Relaxed structures from a DFT study of SiHCl3 adsorbed on Si-terminated Mo3Si(110) precovered with 16.3 O per nm²

They can include metastable forms and reference structures, such as a clean host or a free molecule. Learned potentials proposed many of the starting structures, and made any amorphous part.

A slab (Cl3HMo48O22Si25), relaxed in rev-vdW-DF2 with the first 32 atoms held:
99
Lattice="11.9807 0 0 -3.9936 11.2955 0 0 0 25" pbc="T T F"
Si 5.99 0 6
Si 9.984 1.412 6
Si 1.997 2.824 6
Si 5.99 4.236 6
Si -1.997 5.648 6
Si 1.997 7.06 6
Si 5.99 8.472 6
Si -1.997 9.884 6
Mo 0.499 0.706 6.865
Mo 3.494 0.706 6.865
Mo -0.499 3.53 6.865
Mo 8.486 3.53 6.865
Mo 4.493 6.354 6.865
Mo 7.488 6.354 6.865
Mo 0.499 9.178 6.865
Mo 3.494 9.178 6.865
Mo 7.987 0.706 7.729
Mo 5.99 2.118 7.729
Mo 3.994 3.53 7.729
Mo 1.997 4.942 7.729
Mo 0 6.354 7.729
Mo -1.997 7.766 7.729
Mo 7.987 9.178 7.729
Mo 5.99 10.589 7.729
Mo 1.498 2.118 8.594
Mo 10.483 2.118 8.594
Mo 6.489 4.942 8.594
Mo 9.485 4.942 8.594
Mo 2.496 7.766 8.594
Mo 5.491 7.766 8.594
Mo -1.498 10.589 8.594
Mo 1.498 10.589 8.594
Si 4.001 1.385 9.448
Si 3.972 5.62 9.387
Si 7.993 7.035 9.4
Si -3.965 11.244 9.375
Si 8.044 2.828 9.487
Si -0.006 4.309 9.454
Si 0.011 8.53 9.495
Si 3.991 9.916 9.475
Mo 5.492 3.469 10.309
Mo 2.513 3.589 10.328
Mo 1.463 6.361 10.335
Mo 9.484 0.637 10.398
Mo 6.522 0.741 10.416
Mo -1.469 6.381 10.388
Mo -2.53 9.104 10.355
Mo 6.521 9.214 10.367
Mo -0.009 2.165 10.931
Mo 5.958 6.284 11.012
Mo 3.97 7.726 11.034
Mo 1.996 0.753 11.222
Mo 10.073 3.581 11.326
Mo 7.943 4.959 11.338
Mo 2.058 9.201 11.355
Mo -0.003 10.661 11.403
O 10.876 0.744 11.999
Mo 4.298 2.246 12.048
Mo 3.549 5.017 11.967
Mo 8.272 7.642 11.975
Mo 7.54 2.228 12.133
Mo 0.7 4.802 12.137
Mo -0.379 7.846 12.133
Mo 4.581 10.297 12.146
Mo 7.153 10.028 12.627
O -3.021 11.055 12.849
Si -2.271 9.576 12.887
O 2.484 1.649 13.047
Si 6.235 0.325 13.09
O 4.614 0.443 13.143
O 9.375 2.543 13.06
O 7.26 3.99 13.119
O -1.15 4.46 13.12
Si -1.746 5.967 13.075
O 1.324 8.264 13.132
Si 5.849 4.815 13.212
O 8.606 5.996 13.158
Si 2.649 7.319 13.221
O -0.686 9.681 13.201
O 2.83 10.114 13.251
Si 0.966 2.288 13.351
O 2.179 5.77 13.375
Si 10.319 1.31 13.529
O 4.556 3.806 13.511
Si 5.148 7.401 13.493
O 5.804 8.898 13.551
O 8.503 8.768 13.74
O 1.242 3.789 13.802
O 7.014 1.469 13.924
O -0.942 7.064 13.938
O 5.577 11.232 13.891
O 5.907 6.113 14.244
O -0.272 1.667 14.299
O 3.751 7.586 14.398
H 3.145 4.892 15.745
Cl 2.455 2.128 16.349
Si 2.377 4.149 16.755
Cl 0.433 4.777 16.811
Cl 3.22 4.439 18.597

A slab (Cl3HMo48O22Si25), relaxed in rev-vdW-DF2 with the first 32 atoms held:
99
Lattice="11.9807 0 0 -3.9936 11.2955 0 0 0 25" pbc="T T F"
Si 5.99 0 6
Si 9.984 1.412 6
Si 1.997 2.824 6
Si 5.99 4.236 6
Si -1.997 5.648 6
Si 1.997 7.06 6
Si 5.99 8.472 6
Si -1.997 9.884 6
Mo 0.499 0.706 6.865
Mo 3.494 0.706 6.865
Mo -0.499 3.53 6.865
Mo 8.486 3.53 6.865
Mo 4.493 6.354 6.865
Mo 7.488 6.354 6.865
Mo 0.499 9.178 6.865
Mo 3.494 9.178 6.865
Mo 7.987 0.706 7.729
Mo 5.99 2.118 7.729
Mo 3.994 3.53 7.729
Mo 1.997 4.942 7.729
Mo 0 6.354 7.729
Mo -1.997 7.766 7.729
Mo 7.987 9.178 7.729
Mo 5.99 10.589 7.729
Mo 1.498 2.118 8.594
Mo 10.483 2.118 8.594
Mo 6.489 4.942 8.594
Mo 9.485 4.942 8.594
Mo 2.496 7.766 8.594
Mo 5.491 7.766 8.594
Mo -1.498 10.589 8.594
Mo 1.498 10.589 8.594
Si -0.026 4.298 9.426
Si 3.978 5.612 9.435
Si 7.992 7.031 9.399
Si -0.03 8.512 9.446
Si 8.001 11.245 9.375
Si 4.021 1.378 9.451
Si 8.044 2.827 9.514
Si 4.018 9.931 9.493
Mo 5.477 3.476 10.341
Mo 2.527 3.578 10.313
Mo 1.469 6.328 10.29
Mo -2.54 9.1 10.341
Mo 6.532 0.741 10.444
Mo -1.471 6.395 10.397
Mo 6.508 9.21 10.39
Mo 9.464 0.633 10.457
Mo -0.001 2.174 10.914
Mo 5.96 6.293 11.026
Mo 3.976 7.722 11.035
Mo 1.993 9.155 11.069
Mo 2.021 0.714 11.191
Mo 7.953 4.971 11.349
Mo 10.1 3.606 11.383
Mo 0.033 10.63 11.375
O 10.88 0.791 12.026
Mo 0.668 4.874 12.028
Mo 8.268 7.639 11.972
Mo 4.37 2.157 12.052
Mo -0.366 7.911 12.111
Mo 7.566 2.223 12.171
Mo 3.322 4.827 12.182
Mo 4.43 10.207 12.261
Mo 7.079 10.078 12.662
O -3.068 11.055 12.798
Si -2.315 9.585 12.867
O 2.6 1.489 13.044
O 1.392 8.581 13.029
O 4.788 0.318 13.109
O 9.431 2.559 13.123
O 7.304 4.02 13.103
Si -1.699 6.003 13.134
Si 1.184 2.361 13.179
O -1.062 4.505 13.181
Si 5.852 4.796 13.181
O 8.65 6.022 13.187
Si 2.588 7.473 13.189
O -0.739 9.715 13.193
Si 6.403 0.237 13.313
O 1.87 6.028 13.354
O 4.637 3.732 13.548
O 1.814 3.828 13.473
Si 5.095 7.411 13.473
Si 10.494 1.415 13.595
O 5.711 8.938 13.579
O 8.438 8.804 13.723
O -0.887 7.14 13.935
O 3.229 10.257 13.859
O 6.955 1.62 13.957
O 9.944 0.005 14.112
O -0.053 1.946 14.213
O 5.901 6.129 14.181
O 3.704 7.523 14.387
Cl 10.003 4.792 16.217
H 7.766 6.628 16.156
Cl 6.811 3.897 16.509
Si 8.15 5.399 16.874
Cl 8.245 5.755 18.88

A slab (Cl3HMo48O22Si25), relaxed in rev-vdW-DF2 with the first 32 atoms held:
99
Lattice="11.9807 0 0 -3.9936 11.2955 0 0 0 25" pbc="T T F"
Si 5.99 0 6
Si 9.984 1.412 6
Si 1.997 2.824 6
Si 5.99 4.236 6
Si -1.997 5.648 6
Si 1.997 7.06 6
Si 5.99 8.472 6
Si -1.997 9.884 6
Mo 0.499 0.706 6.865
Mo 3.494 0.706 6.865
Mo -0.499 3.53 6.865
Mo 8.486 3.53 6.865
Mo 4.493 6.354 6.865
Mo 7.488 6.354 6.865
Mo 0.499 9.178 6.865
Mo 3.494 9.178 6.865
Mo 7.987 0.706 7.729
Mo 5.99 2.118 7.729
Mo 3.994 3.53 7.729
Mo 1.997 4.942 7.729
Mo 0 6.354 7.729
Mo -1.997 7.766 7.729
Mo 7.987 9.178 7.729
Mo 5.99 10.589 7.729
Mo 1.498 2.118 8.594
Mo 10.483 2.118 8.594
Mo 6.489 4.942 8.594
Mo 9.485 4.942 8.594
Mo 2.496 7.766 8.594
Mo 5.491 7.766 8.594
Mo -1.498 10.589 8.594
Mo 1.498 10.589 8.594
Si 4.001 1.387 9.448
Si 3.972 5.62 9.386
Si 7.994 7.035 9.399
Si -3.964 11.245 9.375
Si 8.044 2.828 9.487
Si -0.005 4.31 9.456
Si 0.013 8.53 9.495
Si 3.991 9.917 9.475
Mo 5.491 3.469 10.31
Mo 2.511 3.59 10.332
Mo 1.463 6.361 10.339
Mo 9.485 0.636 10.398
Mo 6.524 0.742 10.414
Mo -1.468 6.38 10.387
Mo -2.527 9.105 10.354
Mo 6.522 9.214 10.365
Mo -0.008 2.166 10.931
Mo 5.958 6.284 11.01
Mo 3.97 7.726 11.033
Mo 1.999 0.753 11.222
Mo 10.071 3.581 11.324
Mo 7.942 4.959 11.338
Mo 2.059 9.199 11.357
Mo -0.005 10.662 11.393
O 10.877 0.743 12
Mo 3.555 5.021 11.966
Mo 8.273 7.643 11.971
Mo 4.294 2.249 12.05
Mo 7.545 2.23 12.132
Mo -0.377 7.846 12.131
Mo 4.581 10.296 12.148
Mo 0.703 4.803 12.151
Mo 7.151 10.026 12.622
O -3.02 11.043 12.829
Si -2.27 9.568 12.915
Si 6.237 0.327 13.073
O 4.614 0.443 13.135
O 2.476 1.651 13.06
O 9.379 2.542 13.062
O 7.261 3.991 13.12
O -1.157 4.464 13.117
Si -1.749 5.973 13.073
O 1.325 8.258 13.137
Si 5.851 4.819 13.214
O 8.604 5.998 13.155
Si 2.649 7.311 13.224
O -0.679 9.682 13.194
Si 0.959 2.301 13.342
O 2.826 10.115 13.251
O 2.19 5.759 13.38
Si 10.323 1.308 13.53
O 4.556 3.812 13.507
Si 5.146 7.404 13.492
O 5.797 8.903 13.547
O 8.488 8.76 13.742
O 1.222 3.794 13.826
O 7.012 1.467 13.919
O -0.948 7.07 13.942
O 5.576 11.234 13.895
O 5.912 6.12 14.241
O -0.264 1.659 14.298
O 3.751 7.592 14.397
H 0.76 10.366 15.673
Cl -2.105 10.542 16.117
Cl 3.987 1.835 16.172
Si -0.174 11.126 16.526
Cl 0.217 10.739 18.49

A slab (Cl3HMo48O22Si25), relaxed in rev-vdW-DF2 with the first 32 atoms held:
99
Lattice="11.9807 0 0 -3.9936 11.2955 0 0 0 25" pbc="T T F"
Si 5.99 0 6
Si 9.984 1.412 6
Si 1.997 2.824 6
Si 5.99 4.236 6
Si -1.997 5.648 6
Si 1.997 7.06 6
Si 5.99 8.472 6
Si -1.997 9.884 6
Mo 0.499 0.706 6.865
Mo 3.494 0.706 6.865
Mo -0.499 3.53 6.865
Mo 8.486 3.53 6.865
Mo 4.493 6.354 6.865
Mo 7.488 6.354 6.865
Mo 0.499 9.178 6.865
Mo 3.494 9.178 6.865
Mo 7.987 0.706 7.729
Mo 5.99 2.118 7.729
Mo 3.994 3.53 7.729
Mo 1.997 4.942 7.729
Mo 0 6.354 7.729
Mo -1.997 7.766 7.729
Mo 7.987 9.178 7.729
Mo 5.99 10.589 7.729
Mo 1.498 2.118 8.594
Mo 10.483 2.118 8.594
Mo 6.489 4.942 8.594
Mo 9.485 4.942 8.594
Mo 2.496 7.766 8.594
Mo 5.491 7.766 8.594
Mo -1.498 10.589 8.594
Mo 1.498 10.589 8.594
Si 3.99 1.377 9.447
Si 4.025 5.6 9.407
Si 4.043 9.921 9.396
Si -3.973 11.244 9.389
Si 8.031 2.825 9.501
Si -0.044 4.326 9.455
Si 7.931 7.002 9.489
Si -0.05 8.492 9.467
Mo 6.545 0.725 10.309
Mo 2.512 3.597 10.302
Mo 1.479 6.358 10.289
Mo -2.579 9.117 10.347
Mo 9.54 0.65 10.417
Mo 5.483 3.453 10.407
Mo -1.5 6.412 10.412
Mo 6.514 9.22 10.415
Mo 0.084 2.218 10.924
Mo 3.986 7.741 10.946
Mo 2.022 9.208 11.045
Mo 2.001 0.734 11.207
Mo 5.87 6.274 11.296
Mo 0.017 10.506 11.342
Mo 10.061 3.59 11.381
Mo 7.989 4.831 11.404
Mo 3.336 5.033 12.001
Mo 4.355 10.41 12.006
O 11 0.835 12.069
Mo 4.397 1.96 12.104
Mo 7.68 1.952 12.094
Mo 0.669 5.026 12.095
Mo 8.211 7.686 12.083
Mo -0.314 7.745 12.189
Mo 7.099 10.212 12.754
O -2.969 11.03 12.81
Si -2.299 9.529 12.956
O 4.742 0.201 13.094
O 2.604 1.595 13.061
Si 1.37 2.699 13.141
Si 5.758 3.826 13.1
O 5.045 5.281 13.149
Si -1.825 5.934 13.114
O 6.481 7.176 13.118
O 9.496 2.41 13.158
O 7.381 3.755 13.166
O -1.119 4.477 13.206
O 8.528 5.89 13.153
Si 5.012 7.922 13.227
O -0.701 9.572 13.204
Si 2.122 10.633 13.292
O 1.219 6.798 13.391
Si 2.37 7.975 13.404
O 7.415 0.361 13.522
O 2.036 4.175 13.504
O 5.377 9.478 13.63
Si 10.765 1.517 13.675
O 8.406 8.872 13.831
O 4.946 2.697 13.912
O -1.197 7.14 13.966
O 0.157 2.268 14.176
O 3.756 7.424 14.177
O 1.989 9.348 14.317
O 10.604 0.116 14.408
Cl 6.28 4.636 16.175
H 4.043 2.797 16.51
Cl 6.565 1.329 16.581
Si 5.416 2.963 17.017
Cl 5.378 3.233 19.041

A slab (Cl3HMo48O22Si25), relaxed in rev-vdW-DF2 with the first 32 atoms held:
99
Lattice="11.9807 0 0 -3.9936 11.2955 0 0 0 25" pbc="T T F"
Si 5.99 0 6
Si 9.984 1.412 6
Si 1.997 2.824 6
Si 5.99 4.236 6
Si -1.997 5.648 6
Si 1.997 7.06 6
Si 5.99 8.472 6
Si -1.997 9.884 6
Mo 0.499 0.706 6.865
Mo 3.494 0.706 6.865
Mo -0.499 3.53 6.865
Mo 8.486 3.53 6.865
Mo 4.493 6.354 6.865
Mo 7.488 6.354 6.865
Mo 0.499 9.178 6.865
Mo 3.494 9.178 6.865
Mo 7.987 0.706 7.729
Mo 5.99 2.118 7.729
Mo 3.994 3.53 7.729
Mo 1.997 4.942 7.729
Mo 0 6.354 7.729
Mo -1.997 7.766 7.729
Mo 7.987 9.178 7.729
Mo 5.99 10.589 7.729
Mo 1.498 2.118 8.594
Mo 10.483 2.118 8.594
Mo 6.489 4.942 8.594
Mo 9.485 4.942 8.594
Mo 2.496 7.766 8.594
Mo 5.491 7.766 8.594
Mo -1.498 10.589 8.594
Mo 1.498 10.589 8.594
Si 3.989 1.377 9.446
Si 4.025 5.6 9.408
Si 4.043 9.921 9.397
Si -3.974 11.243 9.389
Si 8.031 2.825 9.501
Si -0.044 4.326 9.455
Si 7.931 7.002 9.489
Si -0.05 8.492 9.467
Mo 6.545 0.725 10.309
Mo 2.512 3.597 10.302
Mo 1.479 6.358 10.289
Mo -2.579 9.116 10.346
Mo 9.54 0.65 10.417
Mo 5.483 3.453 10.406
Mo -1.5 6.412 10.413
Mo 6.513 9.22 10.415
Mo 0.084 2.218 10.923
Mo 3.986 7.741 10.946
Mo 2.023 9.209 11.046
Mo 2.001 0.733 11.206
Mo 5.869 6.274 11.297
Mo 0.016 10.505 11.341
Mo 10.061 3.59 11.381
Mo 7.989 4.83 11.406
Mo 3.336 5.033 12.002
Mo 4.354 10.411 12.007
O 11 0.836 12.069
Mo 4.395 1.958 12.101
Mo 7.681 1.953 12.095
Mo 0.669 5.026 12.096
Mo 8.211 7.686 12.083
Mo -0.314 7.745 12.189
Mo 7.098 10.212 12.753
O -2.969 11.03 12.81
Si -2.299 9.529 12.956
O 4.741 0.201 13.091
O 2.603 1.595 13.06
Si 1.37 2.699 13.14
Si 5.757 3.826 13.094
Si -1.825 5.934 13.114
O 6.481 7.175 13.119
O 9.497 2.41 13.158
O 7.38 3.755 13.169
O -1.119 4.477 13.206
O 5.044 5.28 13.153
O 8.527 5.89 13.153
Si 5.011 7.922 13.227
O -0.701 9.572 13.204
Si 2.122 10.635 13.296
O 1.219 6.798 13.391
Si 2.369 7.976 13.405
O 7.415 0.364 13.525
O 2.036 4.174 13.505
O 5.377 9.478 13.63
Si 10.765 1.517 13.675
O 8.406 8.872 13.831
O 4.944 2.695 13.903
O -1.197 7.14 13.965
O 0.158 2.268 14.176
O 3.755 7.425 14.178
O 1.987 9.349 14.318
O 10.605 0.115 14.407
Cl 6.211 4.475 16.237
H 3.791 2.845 16.349
Cl 6.154 1.14 16.6
Si 5.13 2.875 16.963
Cl 4.947 3.119 18.983

A slab (Cl3HMo48O22Si25), relaxed in rev-vdW-DF2 with the first 32 atoms held:
99
Lattice="11.9807 0 0 -3.9936 11.2955 0 0 0 25" pbc="T T F"
Si 5.99 0 6
Si 9.984 1.412 6
Si 1.997 2.824 6
Si 5.99 4.236 6
Si -1.997 5.648 6
Si 1.997 7.06 6
Si 5.99 8.472 6
Si -1.997 9.884 6
Mo 0.499 0.706 6.865
Mo 3.494 0.706 6.865
Mo -0.499 3.53 6.865
Mo 8.486 3.53 6.865
Mo 4.493 6.354 6.865
Mo 7.488 6.354 6.865
Mo 0.499 9.178 6.865
Mo 3.494 9.178 6.865
Mo 7.987 0.706 7.729
Mo 5.99 2.118 7.729
Mo 3.994 3.53 7.729
Mo 1.997 4.942 7.729
Mo 0 6.354 7.729
Mo -1.997 7.766 7.729
Mo 7.987 9.178 7.729
Mo 5.99 10.59 7.729
Mo 1.498 2.118 8.594
Mo 10.483 2.118 8.594
Mo 6.49 4.942 8.594
Mo 9.485 4.942 8.594
Mo 2.496 7.766 8.594
Mo 5.491 7.766 8.594
Mo -1.498 10.59 8.594
Mo 1.498 10.59 8.594
Si 4.008 1.365 9.44
Si -0.036 4.288 9.431
Si 3.991 5.612 9.418
Si -0.039 8.518 9.447
Si 7.991 11.238 9.381
Si 8.033 2.811 9.49
Si 7.972 7.019 9.453
Si 4.009 9.94 9.458
Mo 5.463 3.466 10.306
Mo 2.523 3.584 10.301
Mo 1.467 6.32 10.281
Mo 6.528 0.742 10.438
Mo -1.465 6.409 10.39
Mo -2.572 9.106 10.355
Mo 6.494 9.238 10.403
Mo 9.46 0.648 10.474
Mo 0.032 2.156 10.912
Mo 3.964 7.715 10.986
Mo 5.948 6.283 11.106
Mo 1.976 9.164 11.062
Mo 2.003 0.697 11.168
Mo 8.1 4.931 11.331
Mo 10.087 3.593 11.385
Mo 0.031 10.608 11.367
Mo 0.687 4.863 12.027
O 10.878 0.828 12.064
Mo 4.345 2.113 12.061
Mo 8.203 7.64 12.073
Mo -0.345 7.917 12.129
Mo 7.604 2.241 12.187
Mo 3.301 4.822 12.203
Mo 4.344 10.217 12.172
Si 5.79 4.228 12.669
Mo 7.057 10.165 12.712
O -3.063 11.059 12.793
Si -2.345 9.572 12.904
O 2.617 1.455 13.016
O 1.45 8.553 13.043
O 4.785 0.295 13.123
O 7.339 4.065 13.149
Si -1.626 5.996 13.11
O 6.439 6.799 13.144
Si 1.232 2.368 13.163
O 9.45 2.542 13.167
O -1.033 4.482 13.183
O 8.736 5.969 13.165
Si 2.632 7.416 13.174
O -0.758 9.702 13.196
Si 6.4 0.271 13.318
Si 5.069 7.702 13.261
O 1.862 6.012 13.398
O 1.872 3.825 13.453
O 4.574 3.672 13.626
O 5.581 9.206 13.618
Si 10.57 1.471 13.665
O 8.395 8.863 13.797
O 3.253 10.293 13.832
O 6.977 1.633 13.976
O -0.853 7.131 13.951
O 0.019 2.047 14.223
O 10.207 0.068 14.299
O 3.85 7.375 14.33
H 3.302 5.043 15.803
Cl 2.692 2.248 16.318
Cl 0.495 4.773 16.507
Si 2.462 4.253 16.718
Cl 3.041 4.593 18.647

A slab (Mo48O22Si24), relaxed in rev-vdW-DF2 with the first 32 atoms held:
94
Lattice="11.9807 0 0 -3.9936 11.2955 0 0 0 25" pbc="T T F"
Si 5.99 0 6
Si 9.984 1.412 6
Si 1.997 2.824 6
Si 5.99 4.236 6
Si -1.997 5.648 6
Si 1.997 7.06 6
Si 5.99 8.472 6
Si -1.997 9.884 6
Mo 0.499 0.706 6.865
Mo 3.494 0.706 6.865
Mo -0.499 3.53 6.865
Mo 8.486 3.53 6.865
Mo 4.493 6.354 6.865
Mo 7.488 6.354 6.865
Mo 0.499 9.178 6.865
Mo 3.494 9.178 6.865
Mo 7.987 0.706 7.729
Mo 5.99 2.118 7.729
Mo 3.994 3.53 7.729
Mo 1.997 4.942 7.729
Mo 0 6.354 7.729
Mo -1.997 7.766 7.729
Mo 7.987 9.178 7.729
Mo 5.99 10.589 7.729
Mo 1.498 2.118 8.594
Mo 10.483 2.118 8.594
Mo 6.489 4.942 8.594
Mo 9.485 4.942 8.594
Mo 2.496 7.766 8.594
Mo 5.491 7.766 8.594
Mo -1.498 10.589 8.594
Mo 1.498 10.589 8.594
Si -0.026 4.298 9.427
Si 3.978 5.612 9.435
Si 7.991 7.03 9.399
Si -0.028 8.513 9.446
Si 8.001 11.245 9.375
Si 4.02 1.379 9.45
Si 8.044 2.827 9.514
Si 4.018 9.931 9.492
Mo 5.476 3.476 10.34
Mo 2.526 3.578 10.313
Mo 1.469 6.327 10.293
Mo -2.541 9.1 10.34
Mo 6.532 0.741 10.443
Mo -1.469 6.397 10.396
Mo 6.507 9.211 10.388
Mo 9.464 0.633 10.457
Mo -0.002 2.176 10.915
Mo 5.958 6.293 11.028
Mo 3.977 7.723 11.035
Mo 1.994 9.155 11.069
Mo 2.022 0.715 11.189
Mo 10.102 3.606 11.39
Mo 7.952 4.97 11.351
Mo 0.035 10.63 11.373
O 10.882 0.789 12.024
Mo 0.666 4.871 12.033
Mo 8.264 7.64 11.97
Mo 4.371 2.157 12.052
Mo -0.362 7.915 12.111
Mo 7.566 2.223 12.171
Mo 3.321 4.827 12.182
Mo 4.431 10.207 12.262
Mo 7.08 10.076 12.661
O -3.067 11.054 12.795
Si -2.313 9.585 12.867
O 2.601 1.488 13.043
O 1.395 8.579 13.031
O 4.79 0.317 13.107
O 9.433 2.556 13.123
O 7.304 4.017 13.106
Si -1.701 6.006 13.095
Si 1.184 2.359 13.181
O -1.068 4.509 13.198
Si 5.856 4.801 13.18
O 8.648 6.021 13.176
Si 2.592 7.472 13.189
O -0.737 9.716 13.192
Si 6.405 0.238 13.318
O 1.873 6.027 13.354
O 4.64 3.733 13.543
O 1.814 3.826 13.474
Si 5.106 7.4 13.487
Si 10.495 1.41 13.592
O 5.714 8.932 13.575
O 8.438 8.804 13.718
O -0.9 7.136 13.923
O 3.229 10.257 13.86
O 6.953 1.623 13.959
O 9.939 0 14.106
O -0.052 1.938 14.212
O 5.903 6.116 14.199
O 3.708 7.521 14.387
